Calculated properties

crystal, space group, theory, result
K2Cd2PoO6, C2/m, r²SCAN, mean Bader basin volume (K) 19.4 Å³; mean Bader basin volume (Cd) 15.1 Å³; mean Bader basin volume (Po) 12.1 Å³; mean Bader basin volume (O) 15.7 Å³
Ag6Zn6Sn, No. 71, r²SCAN, interband ε2 (0.5 eV) 93; interband ε2 (0.75 eV) 86; interband ε2 (1 eV) 60; interband ε2 (1.25 eV) 49; interband ε2 (1.5 eV) 52; interband ε2 (2 eV) 28
Sr2Ag3Zn4Sn, No. 115, r²SCAN, "electrons per atom (filled shells, Sn 5p) 3.9; band centre from the Fermi level (filled shells, Sn 5p) -2.68 eV"
GdCoH3, No. 63, r²SCAN, net magnetic moment 0.00 μB/atom
C13H14O3S2, P21, r²SCAN+rVV10, elastic constant (C46) 0.3 GPa
Hf4N3, No. 12, r²SCAN, absorption of a small sphere in water (400 to 700 nm) 19 μm²/μm³; absorption of a small sphere in water (700 to 1350 nm) 6.9 μm²/μm³
CsAlH4, No. 62, r²SCAN, mean Bader basin volume (Cs) 40.2 Å³; mean Bader basin volume (Al) 6.4 Å³; mean Bader basin volume (H) 17.5 Å³
Ca2CuZn3Ga4, No. 115, r²SCAN, "electrons per atom (filled shells, Cu 3d) 9.7; band centre from the Fermi level (filled shells, Cu 3d) -3.13 eV; electrons per atom (filled shells, Zn 3d) 9.9; band centre from the Fermi level (filled shells, Zn 3d) -7.59 eV; electrons per atom (filled shells, Ga 4s) 1.5; band centre from the Fermi level (filled shells, Ga 4s) -6.35 eV"
BaAu2GeSe2S2, No. 5, r²SCAN+rVV10, mean Bader basin volume (Ba) 28.4 Å³; mean Bader basin volume (Au) 26.6 Å³; mean Bader basin volume (Ge) 14.0 Å³; mean Bader basin volume (Se) 29.6 Å³; mean Bader basin volume (S) 27.1 Å³
ScIrIn5, P4/mmm, r²SCAN, states at Fermi level with spin-orbit coupling 0.33 per eV per atom
ZrCoNiGa, No. 216, r²SCAN, "electrons per atom (filled shells, Ga 4s) 1.2; band centre from the Fermi level (filled shells, Ga 4s) -7.50 eV; electrons per atom (filled shells, Ga 4p) 2.7; band centre from the Fermi level (filled shells, Ga 4p) -3.34 eV"
Mg5Zn2In, No. 140, r²SCAN, bulk modulus 47 GPa